First-principles data

1. bare tungsten(110), reaction HfCl4 → HfCl3* + Cl* at a full inhibitor layer of tris(dimethylamino)(methyl)silane (bound by SiMe(NMe2)3 → SiC5H15N2* + C2H6N*; 1.3 per nm²), slab cell with a surface area of 1.48 nm²: rev-vdW-DF2//r²SCAN+rVV10 (remark: not checked against measurements; a higher saddle may lie on the way; from a constrained structure, not a true saddle; the inhibitors move aside, over an unknown barrier; the top may be a constrained point on the way into the layer) ETS − E(separated reactants) 0.34 eV, activation energy from the adsorbed state 0.74 eV, ETS(inhibited) − ETS(uninhibited), each at its best site 2.96 eV
2. bare ruthenium(0001), reaction [C4H9S]* + Hf(OiPr)4 → OiPr* + [C4H9S]Hf(OiPr)3 (Hf(OiPr)4 = tetraisopropoxohafnium) at a full inhibitor layer of butanethiol (bound by BuSH → C4H9S* + ½ H2; 5.7 per nm²), less one molecule per cell,, slab cell with a surface area of 1.57 nm²: optB88-vdW//r²SCAN+rVV10 (remark: not checked against measurements; a structure isn't fully relaxed; from a constrained structure, not a true saddle) ETS − E(separated reactants) 3.67 eV, activation energy from the adsorbed state 5.05 eV
3. a-SiO2 with an OH site density of 4.1 sites/nm², reaction [C2H5O]* + MoOCl4 → Cl* + [C2H5O]MoOCl3 at a full inhibitor layer of ethanol (bound by EtOH + OH* → C2H5O* + H2O; 3.4 per nm²), slab cell with a surface area of 1.45 nm²: rev-vdW-DF2//r²SCAN+rVV10 (remark: not checked against measurements; an unconfirmed saddle; one patch of a glass that a learned potential made; the slab has a lower form) ETS − E(separated reactants) 0.55 eV, activation energy from the adsorbed state 1.13 eV
4. bare TiN(100), reaction MoO2Br2 → MoO2Br* + Br* at a full inhibitor layer of bis(dimethylamino)dimethylsilane (bound by SiMe2(NMe2)2 → SiC4H12N* + C2H6N*; 1.1 per nm²), 1.78 nm² cell: rev-vdW-DF2//r²SCAN+rVV10 (remark: not checked against measurements; from a constrained structure, not a true saddle) ETS − E(separated reactants) -3.08 eV, activation energy from the adsorbed state 0.30 eV, ETS(inhibited) − ETS(uninhibited), each at its best site 0.40 eV
5. a-Al2O3 with an OH site density of 7.2 sites/nm², reaction [C5HF6O2]* + MoCl5 → Cl* + [C5HF6O2]MoCl4 at a full inhibitor layer of hexafluoroacetylacetone (enol) (bound by Hhfac + OH* → C5HO2F6* + H2O; 2.7 per nm²), less one molecule per cell,, slab cell with a surface area of 1.11 nm²: r²SCAN+rVV10 (remark: not checked against measurements; from a constrained structure, not a true saddle; one patch of a glass that a learned potential made; the slab has a lower form; the true top may be higher) ETS − E(separated reactants) 0.47 eV, activation energy from the adsorbed state 1.49 eV
6. NH2/NH-terminated amorphous Si3N4 (4.3 NH2/nm², 4.3 NH/nm²), reaction N-H* + MoO2Cl2 → N-MoO2Cl* + HCl at a full inhibitor layer of butyltrihydroxysilane (bound by Si(nBu)(OH)3 + NH2* → SiC4H11O3* + NH3; 3.4 per nm²), slab cell with a surface area of 1.16 nm²: r²SCAN+rVV10 (remark: not checked against measurements; an unconfirmed saddle; its edge-sharing tetrahedra may be unusually reactive; one patch of a glass that a learned potential made; the slab has a lower form) ETS − E(separated reactants) 1.64 eV, activation energy from the adsorbed state 2.24 eV
7. a-HfO2 with an OH site density of 6.7 sites/nm², reaction O-H* + HfCp(NMe2)3 → O-Hf(C5H5)(NMe2)2* + HNMe2 (HfCp(NMe2)3 = (cyclopentadienyl)tris(dimethylamido)hafnium) at a full inhibitor layer of pyrrole (bound by pyrrole + OH* → C4H4N* + H2O; 3.3 per nm²), slab cell with a surface area of 1.19 nm²: HSE06-D3(BJ)//r²SCAN+rVV10 (remark: not checked against measurements; one patch of a glass that a learned potential made) ETS − E(separated reactants) 0.57 eV, activation energy from the adsorbed state 1.69 eV, ETS(inhibited) − ETS(uninhibited), each at its best site 2.32 eV